Simulation summary

KCrF6 (R-3) / r²SCAN+U / electric field gradient Vzz at K 0.78 ×10²¹ V/m² / quadrupole asymmetry parameter for potassium 0.00 / magnitude of e²qQ/h at the K site 1.13 MHz / highest NQR transition frequency for K 0.565 MHz / electric field gradient Vzz at Cr -12.5 ×10²¹ V/m² / quadrupole asymmetry parameter for chromium 0.00
Cu2S (Pnma) / r²SCAN / electric field gradient Vzz at S 2.61 ×10²¹ V/m² / quadrupole asymmetry parameter for sulfur 0.91 / magnitude of e²qQ/h at the S site 4.37 MHz / highest NQR transition frequency for S 2.47 MHz
MgCu₉Sb₂ (#166) / r²SCAN / electric field gradient Vzz at Mg 0.85 ×10²¹ V/m² / quadrupole asymmetry parameter for magnesium 0.00 / magnitude of e²qQ/h at the Mg site 4.09 MHz / highest NQR transition frequency for Mg 1.23 MHz / electric field gradient Vzz at Sb 3.63 ×10²¹ V/m² / quadrupole asymmetry parameter for antimony 0.00
Pb₂CdOsO₆ (#14) / r²SCAN / electric field gradient Vzz at Pb -12.0 ×10²¹ V/m² / quadrupole asymmetry parameter for lead 0.42 / electric field gradient Vzz at Cd -2.50 ×10²¹ V/m² / quadrupole asymmetry parameter for cadmium 0.53
NdMg2Ni9 (R-3m) / r²SCAN / electric field gradient Vzz at Mg 0.05 ×10²¹ V/m² / quadrupole asymmetry parameter for magnesium 0.00 / magnitude of e²qQ/h at the Mg site 0.238 MHz / highest NQR transition frequency for Mg 0.071 MHz
C₁₂H₁₆Br₂N₂Na₂O₇S₂ (#5) / r²SCAN+rVV10 / electric field gradient Vzz at Na -0.69 ×10²¹ V/m² / quadrupole asymmetry parameter for sodium 0.67 / magnitude of e²qQ/h at the Na site 1.74 MHz / highest NQR transition frequency for Na 0.934 MHz / electric field gradient Vzz at N 12.0 ×10²¹ V/m² / quadrupole asymmetry parameter for nitrogen 0.95
Ra₃MnO₅ (#140) / r²SCAN+U / electric field gradient Vzz at Mn 0.80 ×10²¹ V/m² / quadrupole asymmetry parameter for manganese 0.00 / magnitude of e²qQ/h at the Mn site 6.35 MHz / highest NQR transition frequency for Mn 1.90 MHz
C₉H₈Cl₂O (#14) / r²SCAN+rVV10 / electric field gradient Vzz at O -17.5 ×10²¹ V/m² / quadrupole asymmetry parameter for oxygen 0.23 / magnitude of e²qQ/h at the O site 10.9 MHz / highest NQR transition frequency for O 3.22 MHz
NiTeSe (Pmn21) / r²SCAN / electric field gradient Vzz at Se 31.8 ×10²¹ V/m² / quadrupole asymmetry parameter for selenium 0.21
ZnMnSiO₄ (#63) / r²SCAN+U / electric field gradient Vzz at Zn -8.24 ×10²¹ V/m² / quadrupole asymmetry parameter for zinc 0.86 / magnitude of e²qQ/h at the Zn site 24.3 MHz / highest NQR transition frequency for Zn 6.58 MHz / electric field gradient Vzz at Mn 2.35 ×10²¹ V/m² / quadrupole asymmetry parameter for manganese 0.51
HfTiMnIn (P4mm) / r²SCAN / electric field gradient Vzz at In -6.10 ×10²¹ V/m² / quadrupole asymmetry parameter for indium 0.00 / magnitude of e²qQ/h at the In site 114 MHz / highest NQR transition frequency for In 19.0 MHz
KAg₂MoBr₈ (#2) / r²SCAN+U+rVV10 / electric field gradient Vzz at K -1.97 ×10²¹ V/m² / quadrupole asymmetry parameter for potassium 0.83 / magnitude of e²qQ/h at the K site 2.87 MHz / highest NQR transition frequency for K 1.59 MHz / electric field gradient Vzz at Ag 6.58 ×10²¹ V/m² / quadrupole asymmetry parameter for silver 0.24
HfTi₂InB (#123) / r²SCAN / electric field gradient Vzz at Hf -54.8 ×10²¹ V/m² / quadrupole asymmetry parameter for hafnium 0.01 / magnitude of e²qQ/h at the Hf site 4467 MHz / highest NQR transition frequency for Hf 957 MHz / electric field gradient Vzz at Ti -12.7 ×10²¹ V/m² / quadrupole asymmetry parameter for titanium 0.03
Rb₄IrO₄ (#87) / r²SCAN / electric field gradient Vzz at Rb 6.84 ×10²¹ V/m² / quadrupole asymmetry parameter for rubidium 0.02 / magnitude of e²qQ/h at the Rb site 22.1 MHz / highest NQR transition frequency for Rb 11.0 MHz / electric field gradient Vzz at O -7.42 ×10²¹ V/m² / quadrupole asymmetry parameter for oxygen 0.29
Ca₆MoO₈ (#139) / r²SCAN+U / electric field gradient Vzz at Mo -11.4 ×10²¹ V/m² / quadrupole asymmetry parameter for molybdenum 0.00 / magnitude of e²qQ/h at the Mo site 6.05 MHz / highest NQR transition frequency for Mo 1.82 MHz
LaZr2Ag (P4mm) / r²SCAN / electric field gradient Vzz at La -20.6 ×10²¹ V/m² / quadrupole asymmetry parameter for lanthanum 0.00 / magnitude of e²qQ/h at the La site 102 MHz / highest NQR transition frequency for La 22.0 MHz / electric field gradient Vzz at Ag -4.51 ×10²¹ V/m² / quadrupole asymmetry parameter for silver 0.00
Mg5AuGa2 (Pbam) / r²SCAN / electric field gradient Vzz at Ga 5.43 ×10²¹ V/m² / quadrupole asymmetry parameter for gallium 0.44 / magnitude of e²qQ/h at the Ga site 22.4 MHz / highest NQR transition frequency for Ga 11.6 MHz
CaYAg6 (Pm-3) / r²SCAN / electric field gradient Vzz at Ca 0.00 ×10²¹ V/m² / electric field gradient Vzz at Y 0.00 ×10²¹ V/m² / electric field gradient Vzz at Ag -7.33 ×10²¹ V/m² / quadrupole asymmetry parameter for silver 0.24
Ba₂CuGaS₄ (#11) / r²SCAN / electric field gradient Vzz at Cu -3.40 ×10²¹ V/m² / quadrupole asymmetry parameter for copper 0.11 / magnitude of e²qQ/h at the Cu site 18.1 MHz / highest NQR transition frequency for Cu 9.06 MHz / electric field gradient Vzz at Ga -0.119 ×10²¹ V/m² / quadrupole asymmetry parameter for gallium 0.75
Zr₃Rh₄Ge₂Si₂ (#71) / r²SCAN / electric field gradient Vzz at Si 1.45 ×10²¹ V/m² / quadrupole asymmetry parameter for silicon 0.88
Tl₂YInCl₆ (#146) / r²SCAN+rVV10 / electric field gradient Vzz at Y 1.11 ×10²¹ V/m² / quadrupole asymmetry parameter for yttrium 0.00 / electric field gradient Vzz at In 3.51 ×10²¹ V/m² / quadrupole asymmetry parameter for indium 0.00 / magnitude of e²qQ/h at the In site 65.5 MHz / highest NQR transition frequency for In 10.9 MHz
PbGa₂ZrCl₈ (#10) / r²SCAN+rVV10 / electric field gradient Vzz at Pb 15.2 ×10²¹ V/m² / quadrupole asymmetry parameter for lead 0.83 / electric field gradient Vzz at Ga 4.31 ×10²¹ V/m² / quadrupole asymmetry parameter for gallium 0.45 / magnitude of e²qQ/h at the Ga site 17.8 MHz / highest NQR transition frequency for Ga 9.21 MHz
MnPt₅ (#12) / r²SCAN / electric field gradient Vzz at Mn 2.63 ×10²¹ V/m² / quadrupole asymmetry parameter for manganese 0.88 / magnitude of e²qQ/h at the Mn site 21.0 MHz / highest NQR transition frequency for Mn 5.67 MHz
InPO₃ (#114) / r²SCAN+rVV10 / electric field gradient Vzz at P -7.73 ×10²¹ V/m² / quadrupole asymmetry parameter for phosphorus 0.64